First-principles data

Crystal & System & Functional & Remark & Result \\
\hline
bare monoclinic HfO2(-111) & surface Hf atom (bonded to 6 O, and to N of the adsorbate; 0.9 Å below the adsorbate-free surface's top heavy atom; one of 2 alike) beside intact adsorbed Sn(NMe2)4, coverage 0.76 per nm² & r2SCAN on r2SCAN+rVV10 geometries & - & Bader effective charge of hafnium in the ground state 2.63 e; Bader atomic charge q(Hf) in the core-hole final state, hole charge counted 2.74 e; spread of initial-state Hf 4f7/2 binding-energy shifts over like sites (maximum minus minimum) 0.20 eV \\
amorphous SiO2 with 4.1 F atoms/nm² & Hf atom (bonded to 4 F, and to 2 O of the surface) of intact adsorbed HfF4, adsorbate coverage of 0.69 per nm² & r2SCAN on r2SCAN+rVV10 geometries & one small patch, and a learned potential made the glass; the surface is metastable, as it has a lower form & Bader effective charge of hafnium in the ground state 2.71 e; Bader atomic charge q(Hf) in the core-hole final state, hole charge counted 2.98 e; Bader electron gain ΔN of the adsorbate in response to core ionization (overestimates the transferred charge) 0.16 \\
Hf atom inserted into amorphous HfO2 & q = +4, ensemble mean over amorphous models, lowest-energy site in each & r2SCAN & a learned potential made the glass & Bader charge on the Hf atom 2.70 e; M_tot 0.0 Bohr magnetons \\
fluorinated β-Ga2O3(010) with 2.9 terminal F and 8.7 μ-F per nm² & Hf atom (in Cl3Hf; bonded to 3 Cl, and to 3 F of the surface) of reacted HfCl4 (split into Cl3Hf (on F and Ga) and Cl (on Ga)), adsorbate coverage of 0.73 per nm² & r2SCAN on r2SCAN+rVV10 geometries & the surface is metastable, as it has a lower form; other products may be lower & Bader effective charge of hafnium in the ground state 2.54 e; Bader atomic charge q(Hf) in the core-hole final state, hole charge counted 2.62 e; Bader electron gain ΔN of the adsorbate in response to core ionization (overestimates the transferred charge) 0.29 \\
TaN(001)/a-HfO2/TaN(001) stack with 4.8 extra O atoms per nm² & Hf atom (bonded to 5 O at 2.00 to 2.29 Å and 1 N at 2.12 Å; bonded to the added N; 3.5 Å into the amorphous HfO2 from the electrode's outer plane) at interstitial N (1.6 Å into the amorphous HfO2 from the electrode's outer plane) in a stack & r2SCAN & one small model of the interface; the stack has a lower, rebuilt form; includes a wider rearrangement of the stack & Bader atomic charge QB(Hf) in the electronic ground state 2.65 e; electron gain on the core-hole atom in bands within about 1 eV of the Fermi level 0.28 \\